Calculated properties

Ni2Pd3Pt3 (space group Pmmm) by r2SCAN → theoretical band gap 0.00 eV
Nb3Mn8Rh (space group P3m1) by r2SCAN → largest spin moment within a sphere 3.12 μB
Ni2RhP (space group Cmcm) by r2SCAN → resistivity times mean free path along worst axis 15.4 ×10⁻¹⁶ Ω m²
Li3CmAs2 (space group P-3m1) by r2SCAN → site moments (Cm) 6.82 μB, site moments (As) -0.04 μB
VSiTe (space group P4/nmm) by r²SCAN+rVV10 → permittivity at 633 nm (ε1) 9.5, permittivity at 633 nm (ε2) 16
YAg2SnCl8 (space group P2/m) by r²SCAN+rVV10 → field gradient Vzz (Ag) 3.97 ×10²¹ V/m², field gradient's asymmetry (Ag) 0.04, field gradient Vzz (Y) -4.51 ×10²¹ V/m², field gradient's asymmetry (Y) 0.95, field gradient Vzz (Sn) -7.23 ×10²¹ V/m², field gradient's asymmetry (Sn) 0.56
CaZrWO6 (space group P-31c) by HSE06 → theoretical least direct gap 5.04 eV, theoretical band gap with spin-orbit coupling 4.94 eV, theoretical least direct gap with spin-orbit coupling 4.95 eV
Ta2Al4C5 (space group R-3m) by r2SCAN → electrons per atom (filled shells, Ta 5d) 3.7, electrons per atom (filled shells, Al 3p) 1.5, electrons per atom (filled shells, C 2p) 3.7, band centre from the Fermi level (filled shells, C 2p) -3.80 eV
La2Rh4IrSb3 (space group P-4m2) by r2SCAN → volume 21.0 Å³ per atom
YbRu2Al10 (space group Cmcm) by r2SCAN → plasma frequency 2.27 eV, rms Fermi velocity 2.88 ×10⁵ m/s, resistivity times mean free path 30.0 ×10⁻¹⁶ Ω m², lowest plasma frequency 1.98 eV, highest plasma frequency 2.46 eV, resistivity times mean free path along best axis 25.7 ×10⁻¹⁶ Ω m²
Sr7Os4O19 (space group C2/m) by r2SCAN → volume 13.0 Å³ per atom
MgSi (space group Cmcm) by r2SCAN → electrons per atom (filled shells, Si 3p) 3.6, band centre from the Fermi level (filled shells, Si 3p) -3.78 eV
Rb4NaCu3F12 (space group I4/mmm) by r2SCAN → quadrupole coupling size (Na) 1.81 MHz, highest NQR line (Na) 0.904 MHz
HfZr3O8 (space group I-42m) by r²SCAN shifted to the HSE06 gap → refractive index at long wavelengths 2.14, electronic permittivity 4.59, refractive index at 589 nm 2.18, birefringence at long wavelengths 0.099, birefringence at 589 nm 0.107, Abbe number 42
Rb3Sc2TiTe6 (space group C2/m) by r²SCAN+rVV10 → volume 33.0 Å³ per atom
Fe4B3 (space group Pnma) by r2SCAN → mean Bader basin volume (Fe) 9.2 Å³, mean Bader basin volume (B) 7.8 Å³
HfSi2 (space group Fddd) by r2SCAN → reflectance (450 nm) 51 %, reflectance (550 nm) 53 %, reflectance (633 nm) 51 %, reflectance (650 nm) 51 %
Cu3RhO6 (space group R3) by r2SCAN → elastic constant (C15) 9.6 GPa
CaMnIrSi2 (space group I-4m2) by r2SCAN (remark: metallic, and in good metals electrons carry most of the heat) → bulk over shear modulus 1.53, longitudinal sound speed 5.80 km/s, transverse sound speed 3.43 km/s, mean sound speed 3.80 km/s, Debye temperature 444 K, minimum lattice thermal conductivity 1.1 W/(m K)
Ti2Fe2IrPtAl2 (space group P-4m2) by r2SCAN → electrons per atom (filled shells, Pt 5d) 8.9, band centre from the Fermi level (filled shells, Pt 5d) -4.71 eV, electrons per atom (filled shells, Al 3p) 2.5, band centre from the Fermi level (filled shells, Al 3p) -3.81 eV
Ag3Au3Zn10 (space group P-62m) by r2SCAN → permittivity at 633 nm (ε1) -30, permittivity at 633 nm (ε2) 24
La3Mg4In4 (space group Immm) by r2SCAN → volume 27.4 Å³ per atom
skutterudite SrRu4Sb12 by r2SCAN → field gradient Vzz (Sr) 0.00 ×10²¹ V/m², field gradient Vzz (Ru) 5.48 ×10²¹ V/m², field gradient's asymmetry (Ru) 0.00, quadrupole coupling size (Ru) 60.9 MHz, highest NQR line (Ru) 18.3 MHz, field gradient Vzz (Sb) -18.2 ×10²¹ V/m²
Ca2Ag3F7 (space group Cmc21) by r2SCAN → nearest neighbours (Ca–F) 2.23 Å, nearest neighbours (Ag–F) 2.28 Å
C2H7FeO8P (space group P21/c) by r²SCAN+U+rVV10 → nearest neighbours (H–O) 0.98 Å, nearest neighbours (H–C) 1.09 Å, nearest neighbours (C–O) 1.25 Å, nearest neighbours (P–O) 1.49 Å, nearest neighbours (Fe–O) 2.07 Å
Sr2Pd3Pt (space group R-3m) by r2SCAN → nearest neighbours (Pd–Pt) 2.77 Å, nearest neighbours (Sr–Pd) 3.24 Å
CsNa2Sb (space group Pmmn) by r²SCAN+rVV10 → electron density of states mass 0.16 m_e, effective density of conduction states at 300 K 1.7e+18 per cm³, distance to the next conduction band 0.50 eV, hole mass 0.98 m_e, hole density of states mass 2.7 m_e, effective density of valence states at 300 K 1.1e+20 per cm³
SrAgSCl (space group R-3m) by r²SCAN+rVV10 → nearest neighbours (Ag–S) 2.64 Å, nearest neighbours (Sr–Cl) 2.87 Å
Zr2VAuN (space group P4/mmm) by r2SCAN → elastic constant (C11) 350 GPa, elastic constant (C12) 84.2 GPa, elastic constant (C13) 105 GPa, elastic constant (C33) 288 GPa, elastic constant (C44) 94.0 GPa, elastic constant (C66) 74.4 GPa
demicheleite-(Cl) (BiSCl) (space group Pnma) by r²SCAN+rVV10 → elastic constant (C44) 17.1 GPa, elastic constant (C55) 19.9 GPa, elastic constant (C66) 8.8 GPa
Sc2NiSn (space group P21/m) by r2SCAN (remark: metallic, and in good metals electrons carry most of the heat) → bulk over shear modulus 2.27, longitudinal sound speed 4.91 km/s, transverse sound speed 2.59 km/s, mean sound speed 2.89 km/s, Debye temperature 320 K, minimum lattice thermal conductivity 0.77 W/(m K)
Rh2IrIn4 (space group R-3m) by r2SCAN → width of hyperbolic range 0.00 eV, mean interband ε2 from 800 to 2500 nm 22